{"formula": "rhombohedral In₄Al₃P₃As₄", "sg": "R3m", "case": "(0001) biaxial strain, ε = +1%", "xc": "PBE", "E_strain [meV per atom]": 2.070, "average in-plane stress (tensile positive) [GPa]": 1.275}
{"formula": "tetragonal Mn₆ZnSnC₂", "sg": "P4/mmm", "case": "+1.2% strain applied along the [100] axis", "xc": "MACE-MPA-0 (machine-learned potential)", "E_strain [meV per atom]": 1.092, "applied uniaxial stress (σ > 0 for tension) [GPa]": 2.420}
{"formula": "trigonal ordered Sn₀.₂Si₀.₈C", "sg": "P3m1", "case": "(112̄0) biaxial strain, ε = +0.5%", "xc": "GFN1-xTB (tight binding)", "E_strain [meV per atom]": 0.792, "average in-plane stress (tensile positive) [GPa]": 2.166}
{"formula": "trigonal CaMg₂As₂", "sg": "P3̄m1", "case": "(0001) biaxial strain, ε = -0.8%", "xc": "PBEsol", "E_strain [meV per atom]": 1.218, "average in-plane stress (tensile positive) [GPa]": -1.044}
{"formula": "InGa3N4", "sg": "P-4m2", "case": "+2.4% biaxial strain in the (001) plane, other dimensions held", "xc": "PBEsol", "E_strain [meV per atom]": 15.45, "average in-plane stress (tensile positive) [GPa]": 8.128}
{"formula": "trigonal ordered HfS₀.₅Se₁.₅", "sg": "P3m1", "case": "(0001) biaxial strain, ε = -1%", "xc": "rev-vdW-DF2", "E_strain [meV per atom]": 2.315, "average in-plane stress (tensile positive) [GPa]": -1.538}
{"formula": "orthorhombic Co₂NiCu₂", "sg": "Imm2", "case": "(010) in-plane biaxial strain of +1%, no out-of-plane cell relaxation", "xc": "EAM (force field)", "E_strain [meV per atom]": 2.338, "average in-plane stress (tensile positive) [GPa]": 3.188}
{"formula": "tetragonal ordered Hf₀.₄Zr₀.₆O₂", "sg": "I4/mmm", "case": "(001) in-plane biaxial strain of -1.5%, no out-of-plane cell relaxation", "xc": "MACE-MPA-0 (machine-learned potential)", "E_strain [meV per atom]": 10.20, "average in-plane stress (tensile positive) [GPa]": -10.06}
{"formula": "Ta₂GaC MAX phase", "case": "-1% strain applied along the [0001] axis", "xc": "PET-MAD-S 1.6 (machine-learned potential)", "E_strain [meV per atom]": 0.902, "applied uniaxial stress (σ > 0 for tension) [GPa]": -2.047}
{"formula": "MgCuPCl", "sg": "Pmm2", "case": "+0.75% uniaxial strain along [100]", "xc": "SevenNet-0 (machine-learned potential)", "E_strain [meV per atom]": 0.082, "applied uniaxial stress (σ > 0 for tension) [GPa]": 0.161}
{"formula": "orthorhombic Fe₃CoNi₈", "sg": "Pmmm", "case": "(100) in-plane biaxial strain of -2.25%, no out-of-plane cell relaxation", "xc": "EAM (force field)", "E_strain [meV per atom]": 12.68, "average in-plane stress (tensile positive) [GPa]": -8.594}
{"formula": "CaMgGe", "sg": "F-43m", "case": "-1% biaxial strain in the (111) plane", "xc": "PBEsol", "E_strain [meV per atom]": 1.503, "average in-plane stress (tensile positive) [GPa]": -0.894}
{"formula": "rhombohedral TiRuO₃", "sg": "R3c", "case": "+2% strain applied along the [0001] axis", "xc": "r2SCAN", "E_strain [meV per atom]": 1.662, "applied uniaxial stress (σ > 0 for tension) [GPa]": 2.763}
{"formula": "SiC3", "sg": "P-4m2", "case": "+4.5% biaxial strain in the (001) plane", "xc": "Tersoff (force field)", "E_strain [meV per atom]": 208.2, "average in-plane stress (tensile positive) [GPa]": 50.48}
{"formula": "trigonal Ga₂AlP₂As", "sg": "P3m1", "case": "(0001) in-plane biaxial strain of -3.6%, no out-of-plane cell relaxation", "xc": "PET-OMAD-S (machine-learned potential)", "E_strain [meV per atom]": 34.44, "average in-plane stress (tensile positive) [GPa]": -7.878}
{"formula": "rhombohedral PbSnSTe", "sg": "R3m", "case": "(0001) in-plane biaxial strain of -1.5%, no out-of-plane cell relaxation", "xc": "MACE-MPA-0 (machine-learned potential)", "E_strain [meV per atom]": 3.508, "average in-plane stress (tensile positive) [GPa]": -1.262}
{"formula": "tetragonal Ti₂Ta₂NbCo₅", "sg": "P4/mmm", "case": "(110) biaxial strain, ε = -3%", "xc": "PBEsol", "remark": "doubtful", "E_strain [meV per atom]": 16.77}
{"formula": "C", "sg": "Fd-3m", "case": "+0.75% biaxial strain in the (111) plane", "xc": "PBE", "E_strain [meV per atom]": 2.321, "average in-plane stress (tensile positive) [GPa]": 8.951}
{"formula": "rhombohedral AuIn₂Sn₂Sb", "sg": "R3m", "case": "(0001) biaxial strain, ε = -1.2%", "xc": "rev-vdW-DF2", "remark": "doubtful", "E_strain [meV per atom]": 0.864}
{"formula": "tetragonal OsAl₂", "sg": "I4/mmm", "case": "(001) biaxial strain, ε = +1.6%", "xc": "PET-OMAD-S (machine-learned potential)", "E_strain [meV per atom]": 7.046, "average in-plane stress (tensile positive) [GPa]": 5.038}
{"formula": "anatase-type zirconia", "case": "ε = +3% along [001], all other strain components zero", "xc": "LDA", "E_strain [meV per atom]": 8.910, "applied uniaxial stress (σ > 0 for tension) [GPa]": 6.756}
{"formula": "ZnCr2O4", "sg": "Fd-3m", "case": "-1.2% biaxial strain in the (001) plane", "xc": "LDA+U", "remark": "not the ground state; doubtful: it includes the strain energy of another functional's geometry", "E_strain [meV per atom]": 1.397}
{"formula": "calcium chloride", "case": "atomically thin sheet, uniaxial strain of +3% in the sheet plane, transverse to the shortest primitive vector", "xc": "PBEsol", "E_strain [meV per atom]": 3.162, "2D uniaxial stress σ (positive in tension) [N/m]": 0.713}
{"formula": "In3GaTeSe3", "sg": "Cm", "case": "-1% uniaxial strain along [001]", "xc": "LDA", "E_strain [meV per atom]": 0.514, "applied uniaxial stress (σ > 0 for tension) [GPa]": -0.581}